First-principles data

Q: What does ωB97M-V/C-PCM//B3LYP-D4 give for the Si-N cleavage reaction in the SiN_x wet etch by aqueous H3PO4 (model cluster Si(NH2)F2-NHSiH3) (3 further explicit waters, etchant at 1 mol/L, associative path) (remark: this method missed its lab check)?
A: The free-energy difference at 25 °C (fifth transition state, with Si–N cleavage, minus separated reactants) is -20.3 kJ mol⁻¹ and the Gibbs energy ΔG of the post-reactive complex relative to the reactants at infinite separation (25 °C) is -55.5 kJ mol⁻¹.

Q: What does r²SCAN-D4/SMD//B3LYP-D4 give for the Si-N cleavage reaction in the SiN_x wet etch by aqueous HF (model cluster Si(NH2)3-N(SiH3)2) (3 further explicit waters, etchant at 1 mol/L, associative path) (remark: this method missed its lab check; in ωB97M-V/SMD it lies below a neighboring minimum, so is no barrier from that side)?
A: The free-energy difference at 25 °C (fifth transition state, with Si–N cleavage, minus separated reactants) is 2.2 kJ mol⁻¹.

Q: What does ωB97M-V/C-PCM//B3LYP-D4 give for the aqueous oxidation of the Si-H bond of Si(NH2)3-H (a cluster model of hydrogen-rich nitride or polysilazane) by H2O2 (3 further explicit waters, etchant at 1 mol/L, multistep oxidation) (remark: this method missed its lab check; probably too high, as this functional overestimates saddles with a long O-O bond)?
A: The Gibbs energy of the fifth transition state relative to the separated reactants (H-O forms, Si-H breaks, O-O breaks and H transfer, 25 °C) is 36.5 kJ/mol.

Task: estimate the ωB97M-V/SMD//B3LYP-D4 result for the aqueous cleavage of the Si-O bond of SiF3-OGe(OH)3 (a cluster model of SiGe's oxide) by water (helped by H3PO4) (3 further explicit waters, etchant at 1 mol/L, associative path) (remark: this method missed its lab check; in ωB97M-V/SMD it lies below a neighboring minimum, so is no barrier from that side).
Answer: ΔG‡ of TS5 measured from the separated reactants (H-transfer step, 25 °C) 31.4 kJ mol⁻¹ and free-energy change at 25 °C on going from the separated reactants to the sixth transition state (cleavage of the Si-O bond) 30.0 kJ mol⁻¹

Q: What does PBE0-D3(BJ)/SMD//B3LYP-D4 give for ethylenediamine-assisted hydrolysis of the Si–N bond in the silicon nitride cluster model Si(NH2)3-NHSiH3 in aqueous solution (3 further explicit waters, etchant at 1 mol/L, associative path) (remark: this method missed its lab check; in ωB97M-V/SMD it lies below a neighboring minimum, so is no barrier from that side)?
A: The ΔG‡ of TS5 measured from the separated reactants (H-transfer step, 25 °C) is 34.9 kJ mol⁻¹.

Task: estimate the DLPNO-CCSD(T)/CBS//B3LYP-D4 plus ωB97M-V/SMD solvation result for the Si–N bond-breaking reaction between OH⁻ and a cluster mimicking silicon nitride (Si(NH2)(OH)2-NH2) under aqueous conditions (3 further explicit waters, etchant at 1 mol/L, associative path) (remark: this method missed its lab check; in ωB97M-V/SMD it lies below a neighboring minimum, so is no barrier from that side).
Answer: ΔG‡ of TS5 measured from the separated reactants (H-transfer step, 25 °C) 14.6 kJ mol⁻¹ and free-energy change at 25 °C on going from the separated reactants to the sixth transition state (cleavage of the Si-N bond) 10.8 kJ mol⁻¹

Task: estimate the PBE0-D3(BJ)/SMD//B3LYP-D4 result for the GeF3-GeH3 + HO2⁻ reaction (aqueous Ge-Ge oxidation, cluster model of Ge) (3 further explicit waters, etchant at 1 mol/L, multistep oxidation) (remark: this method missed its lab check; the vibrations don't confirm a saddle).
Answer: Gibbs energy of the fifth transition state relative to the separated reactants (Ge-O forms and Ge-O breaks, 25 °C) 31.2 kJ/mol

Q: What does ωB97M-V/SMD//B3LYP-D4 give for H3PO4-mediated Si–N bond hydrolysis in Si(NH2)3–N(CH3)SiH3 (SiCN cluster model) in water (3 further explicit waters, etchant at 1 mol/L, associative path) (remark: this method missed its lab check; in ωB97M-V/SMD it lies below a neighboring minimum, so is no barrier from that side)?
A: The ΔG‡ of TS5 measured from the separated reactants (2 H transfers, 25 °C) is -48.6 kJ mol⁻¹, the Gibbs energy of the seventh transition state relative to the separated reactants (H transfer, 25 °C) is -44.1 kJ/mol and the Gibbs energy of the eighth transition state relative to the separated reactants (H transfer, 25 °C) is -42.0 kJ/mol.